Crystal & Symmetry & Case & Functional & Remark & Result \\
\hline
BaTi$_2$O$_5$ & Pnma, #62 & point defect N$_{O}$, 4c lattice site at (0.33, 0.25, 0.07) in reduced coordinates & r²SCAN with HSE06 band edges & further charges may be stable & number of unpaired electrons in the +3 charge state 0.00; number of unpaired electrons in the +1 charge state 0.00; number of unpaired electrons in the 0 charge state 1; number of unpaired electrons in the -1 charge state 0.00 \\
vacancy-ordered double perovskite Cs$_2$TeI$_6$ & - & point defect Sn$_{Te}$ & r²SCAN+rVV10 with HSE06 band edges & further charges may be stable & number of unpaired electrons in the 0 charge state 0.00; number of unpaired electrons in the -1 charge state 1 \\